Computed values

We ran DFT (LDA) on Sn4Si4C5Ge3 (P3m1, trigonal) and found that its electronic density of states near the Fermi level (within about 0.4 eV) is 0.154 states/eV per atom.
When Zr2Al3C4 (P63/mmc, hexagonal) is calculated with DFT (LDA), the electronic density of states near the Fermi level (within about 0.4 eV) is 0.114 states/eV per atom.
When SrLa2Hf3O9 (P-3m1, trigonal) (on the lattice of SrLa2Ti3O9) is calculated with DFT-PBEsol, the electronic density of states near the Fermi level (within about 0.4 eV) is 0.334 states/eV per atom.
We ran LDA (VWN) on CoPtNi2Si4 (P21/m, monoclinic) and found that its electronic density of states near the Fermi level (within about 0.4 eV) is 0.307 states/eV per atom.
When MoSn3S8 (R-3m) (-3.6% biaxial strain in the (11-20) plane, other dimensions held) is calculated with DFT-PBE, the electronic density of states near the Fermi level (within about 0.4 eV) is 0.359 states/eV per atom, the spin polarisation near the Fermi level is 45.03 %, the largest local magnetic moment (spin contribution) is 1.258 Bohr magnetons, the ΔE vs. the undeformed cell is 20.30 meV per atom and the average of the two in-plane principal stresses (tension taken as positive) is -3.750 GPa.
When Sr3La3Ga2O10 (Fmm2, orthorhombic) is calculated with DFT-PBEsol, the electronic density of states near the Fermi level (within about 0.4 eV) is 0.234 states/eV per atom.
We ran DFT-PBEsol on Pd4B3 (C2/c, monoclinic) and found that its electronic density of states near the Fermi level (within about 0.4 eV) is 0.320 states/eV per atom.
When Cu2Sc3GaO8 (R-3m, rhombohedral) (+1.5% biaxial strain in the (11-20) plane) is calculated with DFT-PBE (remark: doubtful), the electronic density of states near the Fermi level (within about 0.4 eV) is 0.499 states/eV per atom and the spin polarisation near the Fermi level is -77.94 %.
We ran DFT-PBEsol on VNb2TaO8 (Pm) and found that its electronic density of states near the Fermi level (within about 0.4 eV) is 0.486 states/eV per atom, its spin polarisation near the Fermi level is 34.68 % and its largest local magnetic moment (spin contribution) is 1.772 Bohr magnetons.
We ran r2SCAN+rVV10 on SnMo3S8 (Imm2) and found that its electronic density of states near the Fermi level (within about 0.4 eV) is 0.199 states/eV per atom.
When NaMo6Se8 (R-3, rhombohedral) (+1.2% biaxial strain in the (0001) plane) is calculated with DFT-PBEsol, the electronic density of states near the Fermi level (within about 0.4 eV) is 0.558 states/eV per atom, the ΔE vs. the undeformed cell is 1.397 meV per atom and the average of the two in-plane principal stresses (tension taken as positive) is 1.010 GPa.
We ran DFT-PBEsol on PdNi7Si8 (Cm) and found that its electronic density of states near the Fermi level (within about 0.4 eV) is 0.275 states/eV per atom.
When Sn3ReS4Se4 (P3m1, trigonal) (at 4 GPa) is calculated with DFT (LDA), the electronic density of states near the Fermi level (within about 0.4 eV) is 0.407 states/eV per atom.
When Ti2TaMoSe8 (Pmm2, orthorhombic) (+2.4% biaxial strain in the (010) plane, other dimensions held) is calculated with r2SCAN+rVV10, the electronic density of states near the Fermi level (within about 0.4 eV) is 0.497 states/eV per atom.
We ran rVV10 on Sc2Ge3Te6 (R3m) and found that its electronic density of states near the Fermi level (within about 0.4 eV) is 0.252 states/eV per atom.
When ordered KGaS0.25Se1.75 (P3m1, trigonal) (at 2 GPa) is calculated with PBE+D3(BJ), the electronic density of states near the Fermi level (within about 0.4 eV) is 0.820 states/eV per atom.